Computed values

| crystal | space group | method | remark | ΔEf [eV atom⁻¹] | experiment |
|---|---|---|---|---|---|
| Co2Sn2Ge | P-3m1, #164 | GGA-PBEsol | - | -0.08 | - |
| LaRhGa | C2/m | GGA-PBEsol | - | -0.75 | - |
| Mn2FeZn | P4/mmm, #123 | optB88-vdW | doubtful: it includes the strain energy of another functional's geometry | 0.12 | - |
| Sr2SbH | P4/nmm | PET-MAD-S 1.6 (machine-learned potential) | - | -1.08 | - |
| PbO2 (lead(IV) oxide) | Pnma, #62 | r²SCAN+rVV10 | - | -0.98 | PbO2 (rutile, P42/mnm): formation enthalpy -277 kJ/mol (298 K) |
| VFeRhPt | Pmmm | optB88-vdW | doubtful: it includes the strain energy of another functional's geometry | -0.41 | - |
| Ba2AgAs | Fm-3m | RPA@r²SCAN | - | -0.84 | - |
| MgHfRuAu | F-43m, #216 | BEEF-vdW | - | -0.39 | - |
| In6NP2As3 | P3m1, #156 | r²SCAN+SOC | - | -0.22 | - |
| Li3NbO4 | I-42m | GGA-PBEsol | - | -2.43 | - |
| ZrIr2Pt | P4/mmm | r2SCAN meta-GGA | - | -0.90 | - |
| Al2STeSe | Cc, #9 | GGA-PBEsol | - | -0.72 | - |
| LaYV2O8 | I-4m2, #119 | WC | doubtful: it includes the strain energy of another functional's geometry | -3.04 | - |
| BaAu2SiSe2Te2 | C2, #5 | r²SCAN+D3(BJ)-ATM | - | -0.72 | - |
| Mg6Ga2N | Fm-3m | WC | - | -0.29 | - |
| K2CdSiSe4 | I-4, #82 | PET-OMat-S+D3(BJ) (machine-learned potential) | - | -0.85 | - |